## InNi₆Sb [P-6m2, no. 187], neutral vacancy on the Ni sublattice (V_Ni) (site 1 of 2), 24 atoms/cell
hybrid DFT (HSE06) results
density of electronic states g(E) within roughly 0.4 eV on either side of the Fermi level: 0.462 states/eV per atom

## CoCu2Al4 [C2/m], Au substituting for Cu, 1 in 10
hybrid DFT (HSE06) results
density of electronic states g(E) within roughly 0.4 eV on either side of the Fermi level: 0.313 states/eV per atom

## SnNb₆Se₈ [P-3, no. 147], Br dopant on a Se site (Br_Se) (6-fold site), substituted fraction x = 1/16
hybrid DFT (HSE06) results
remark: doubtful: the average over energy may be far from the value at the Fermi level itself, and can even change the other way
density of electronic states g(E) within roughly 0.4 eV on either side of the Fermi level: 0.199 states/eV per atom

## MoTiHf₂Si₂ [P2₁/m, no. 11]
HSE12s results
density of electronic states g(E) within roughly 0.4 eV on either side of the Fermi level: 0.508 states/eV per atom

## Rh₂Sc₇Se₂ [Imm2, no. 44]
vdW-DF3-opt2 results
density of electronic states g(E) within roughly 0.4 eV on either side of the Fermi level: 0.850 states/eV per atom

## Nb₃Ba₄O₁₀ [I4/mmm, no. 139], neutral vacancy on the Ba sublattice (V_Ba) (12-fold site), 34 atoms/cell
hybrid DFT (HSE06) results
density of electronic states g(E) within roughly 0.4 eV on either side of the Fermi level: 0.183 states/eV per atom

## Pt5In3 [Pbam]
DFT (r2SCAN) results
density of electronic states g(E) within roughly 0.4 eV on either side of the Fermi level: 0.307 states/eV per atom
Hill shear modulus: 43.89 GPa
Young's modulus E in the Hill approximation: 121.9 GPa
Hill-averaged Poisson ratio: 0.389
longitudinal sound velocity v_l (polycrystalline): 3.856 km s⁻¹
transverse acoustic velocity v_T in polycrystalline form: 1.645 km s⁻¹

## Ga₇InBa₂ [P-4m2, no. 115], neutral Ba-on-Ga antisite (Ba_Ga) (site 2 of 5), 30 atoms/cell
r2SCAN+SOC results
density of electronic states g(E) within roughly 0.4 eV on either side of the Fermi level: 0.273 states/eV per atom

## CoRu₅Nb₄ [C2/m, no. 12]
GAM results
density of electronic states g(E) within roughly 0.4 eV on either side of the Fermi level: 0.705 states/eV per atom

## Ti3Rh2Cu2Al [Pmm2]
DFT (LDA) results
density of electronic states g(E) within roughly 0.4 eV on either side of the Fermi level: 0.903 states/eV per atom

## TiO [P-62m]
GFN1-xTB (tight binding) results
density of electronic states g(E) within roughly 0.4 eV on either side of the Fermi level: 1.364 states/eV per atom

## Ga₂Ba₃Si₂ [Immm, no. 71]
DFT-PBEsol results
density of electronic states g(E) within roughly 0.4 eV on either side of the Fermi level: 0.509 states/eV per atom

## Sc6Sn2Si [P31m], Nb substituting for Sc (12-fold site), 1 in 18
hybrid DFT (HSE06) results
density of electronic states g(E) within roughly 0.4 eV on either side of the Fermi level: 0.790 states/eV per atom

## D022 Pt₃V, Cu dopant on a vanadium site (Cu_V), substituted fraction x = 1/8
DFT (r2SCAN) results
remark: doubtful
density of electronic states g(E) within roughly 0.4 eV on either side of the Fermi level: 0.900 states/eV per atom
spin polarization around the Fermi energy: 23.54 %
net spin magnetic moment per cell: 6.321 Bohr magnetons
largest local spin magnetic moment μ_spin: 1.412 Bohr magnetons

## PuSe [Pm-3m], neutral Pu vacancy, 32-atom cell
DFT (r2SCAN) results
density of electronic states g(E) within roughly 0.4 eV on either side of the Fermi level: 0.869 states/eV per atom
spin polarization around the Fermi energy: 99.28 %
net spin magnetic moment per cell: 88 Bohr magnetons
largest local spin magnetic moment μ_spin: 5.349 Bohr magnetons

## Cu2InBi2Se2O4 [I4/mmm], Ge substituting for In, 1 in 4
r2SCAN+rVV10 results
density of electronic states g(E) within roughly 0.4 eV on either side of the Fermi level: 0.213 states/eV per atom

## RuMoVTa [P4mm, no. 99], Ti dopant on a Mo site (Ti_Mo), substituted fraction x = 1/8
DFT-PBEsol results
density of electronic states g(E) within roughly 0.4 eV on either side of the Fermi level: 0.662 states/eV per atom

## Hf3Ta2S2Se8 [P1], Br substituting for Se (site 1 of 8), 1 in 16
r2SCAN+D3(BJ) results
density of electronic states g(E) within roughly 0.4 eV on either side of the Fermi level: 0.228 states/eV per atom

## BiPtBaO₆ [P312, no. 149]
OFR2 results
density of electronic states g(E) within roughly 0.4 eV on either side of the Fermi level: 0.622 states/eV per atom

## InPd₁₄Mg [P4/mmm, no. 123], neutral O at an interstitial site (Oᵢ), 32 atoms/cell
hybrid DFT (HSE06) results
density of electronic states g(E) within roughly 0.4 eV on either side of the Fermi level: 0.791 states/eV per atom

## Al₂Ga₃Y [P-3m1, no. 164]
r2SCAN+D3(BJ)-ATM results
density of electronic states g(E) within roughly 0.4 eV on either side of the Fermi level: 0.219 states/eV per atom

## Ga₂Pt₂CaBa [C2/m, no. 12]
GAM results
density of electronic states g(E) within roughly 0.4 eV on either side of the Fermi level: 0.589 states/eV per atom

## D024 Pt₃Ti
r2SCAN+SOC results
density of electronic states g(E) within roughly 0.4 eV on either side of the Fermi level: 0.499 states/eV per atom

## Sc3Pt2Ag3 [P-62m]
DFT (r2SCAN) results
density of electronic states g(E) within roughly 0.4 eV on either side of the Fermi level: 0.565 states/eV per atom
Hill shear modulus: 37.68 GPa
Young's modulus E in the Hill approximation: 101.0 GPa
elastic modulus C11: 164.4 GPa
elastic modulus C12: 89.99 GPa
elastic modulus C13: 83.63 GPa